Ga dangling bond with N_3 back-bonding and an added Cl, near the SiO2/Al0.25Ga0.75N interface on the polar faces, site in Al0.25Ga0.75N, distance to interface 1 = 0.6 Å, Al0.25Ga0.75N(0001) metal face next to SiO2
functional: HISS
remark: one site in one model; one charge is only metastable; a lower structure may be missing; the passivant also bonds to other atoms; the passivant doesn't stay bonded at the defect; the defect moves or rebonds away from this site; a nearby site is lower; a lower state of another sort isn't counted; the same calculation in HSE06 missed its lab check
E(0/-1) − E_V, with E_V of Al0.25Ga0.75N: 4.82 eV
E(0/-2) − E_V, with E_V of Al0.25Ga0.75N: 4.66 eV

F-decorated N dangling bond with two Si neighbours near the interface of Si3N4 on the polar surfaces of Al0.25Ga0.75N, Al0.25Ga0.75N(0001) metal face/a-Si3N4 interface 1, 3.3 Å into the Si3N4
functional: HISS
remark: one site in one model; a lower structure may be missing; the passivant doesn't stay bonded at the defect; the defect moves or rebonds away from this site; the same calculation in HSE06 missed its lab check
E(-1/-2) − E_V, with E_V of Al0.25Ga0.75N: 2.41 eV

Al2O3/Al0.25Ga0.75N(0001) with N_O near the interface, 4.7 Å deep in a-Al2O3 on Ga-face Al0.25Ga0.75N (0001), interface 1, 3 Al neighbours
functional: HISS
remark: one site in one model; a metastable level in HSE06; includes a wider rearrangement of the stack; the same calculation in HSE06 missed its lab check
E(+2/+1) − E_V, with E_V of Al0.25Ga0.75N: 1.98 eV
E(+1/0) − E_V, with E_V of Al0.25Ga0.75N: 0.89 eV